Computed values

crystal; symmetry; case; method; remark; defect formation energy [eV]
cubic Mo1 Pd1 Ti2; Fm-3m, #225; neutral vacant titanium site (VTi), 32-atom supercell, referenced to the pure elements; DFT (r2SCAN); -; 3.62
tetragonal Ge2 Mn2 Y1; I4/mmm, #139; neutral yttrium self-interstitial (Y_i), 25-atom supercell, referenced to the pure elements; DFT (r2SCAN); -; 4.65
Hf6NiSe2; P31m; neutral Ni interstitial, 27-atom cell, from the pure elements; r²SCAN+rVV10; doubtful: it includes the strain energy of another functional's geometry; 1.27
EuSeO3Cl; Pnma; neutral O vacancy (2-fold site), 24-atom cell, from the pure elements; MACE-MPA-0 (machine-learned potential); -; 1.71
tetragonal Al1 In2 Sc5; I4/mmm, #139; neutral vacant indium site (VIn), 32-atom supercell, referenced to the pure elements; DFT (LDA); doubtful: it includes the strain energy of another functional's geometry; 2.51
orthorhombic Al8 Cu3 Ru1; C222, #21; neutral vacant aluminum site (VAl) (next to 11 Al and 4 Cu), 36-atom supercell, referenced to the pure elements; DFT (PBEsol); -; 1.20
monoclinic ordered In0.625Ga0.375Te0.5Se0.5; Cm, #8; neutral vacant indium site (VIn) (site 5 of 5), 48-atom supercell, referenced to the pure elements; r²SCAN+rVV10; doubtful: it includes the strain energy of another functional's geometry; 3.42
ordered Zr0.5Ti0.5I2; -; neutral titanium-on-zirconium antisite defect (TiZr) in a sheet, 36-atom supercell, referenced to the pure elements; DFT (PBEsol); -; 0.56
AuSnSb; F-43m; neutral Sn-on-Au antisite, 24-atom cell, from the pure elements; DFT (r2SCAN); -; 0.96
tetragonal ordered Zr0.5Ti0.5Fe; P4/mmm, #123; neutral vacant zirconium site (VZr), 32-atom supercell, referenced to the pure elements; OFR2; doubtful: it includes the strain energy of another functional's geometry; 3.07
monoclinic ordered In0.875Ga0.125As0.75Sb0.25; Pm, #6; neutral oxygen interstitial (O_i), 32-atom supercell, referenced to the pure elements; DFT (PBEsol); -; -1.21
trigonal ordered Sn0.375Ge0.25Si0.375; P3m1, #156; neutral vacant silicon site (VSi) (site 2 of 3), 32-atom supercell, referenced to the pure elements; DFT (LDA); -; 1.30
tetragonal ordered HgS0.5Se0.5; I-42d, #122; neutral vacant sulfur site (VS), 32-atom supercell, referenced to the pure elements; hybrid DFT (HSE06); doubtful: it includes the strain energy of another functional's geometry; 2.29
CaZnSi; P63/mmc; neutral Ca vacancy, 54-atom cell, from the pure elements; r²SCAN+D3(BJ); doubtful; 3.52
tetragonal Al3 Mo1 Ru4; I4/mmm, #139; neutral ruthenium-on-molybdenum antisite defect (RuMo), 32-atom supercell, referenced to the pure elements; PET-OMAD-S (machine-learned potential); -; 1.40
Ti4P3; I-43d; neutral P interstitial, 28-atom cell, P-rich; DFT (PBEsol); -; 3.87
BaLaAuTe3; P21/m; neutral gold antisite on the tellurium site (next to 1 Au), 24-atom cell, from the pure elements; DFT (PBEsol); -; 2.23
orthorhombic Fe14 Ga1 Mn1; Cmmm, #65; neutral vacant iron site (VFe) (site 6 of 6), 32-atom supercell, referenced to the pure elements; mBEEF; doubtful: it includes the strain energy of another functional's geometry; 1.74
tetragonal Cr2 Mn3 V1; P4/mmm, #123; neutral vacant manganese site (Va_Mn) (next to 4 Cr and 4 V), 24-atom supercell, referenced to the pure elements; rVV10; doubtful: it includes the strain energy of another functional's geometry; 1.85
rhombohedral Ba3 O4 Zn1; R-3c, #167; neutral barium-on-zinc antisite defect (BaZn), 32-atom supercell, referenced to the pure elements; hybrid DFT (HSE06); doubtful: it includes the strain energy of another functional's geometry; 0.21
HfIrRhNi; Pmmm; neutral Ni-on-Ir antisite, 32-atom cell, from the pure elements; MACE-MPA-0 (machine-learned potential); -; 0.20
rhombohedral Ca2 Cu1 Pt3; R-3m, #166; neutral copper-on-calcium antisite defect (CuCa), 24-atom supercell, referenced to the pure elements; hybrid DFT (HSE06); doubtful: it includes the strain energy of another functional's geometry; 1.90
tetragonal Ag1 Ca1 F6 Rb2; P4/mmm, #123; neutral vacant rubidium site (VRb), 30-atom supercell, referenced to the pure elements; DFT (PBEsol); -; 4.52
tetragonal In9 Mg1 Y2; P4/mmm, #123; neutral vacant yttrium site (VY), 24-atom supercell, referenced to the pure elements; hybrid DFT (HSE06); doubtful: it includes the strain energy of another functional's geometry; 2.29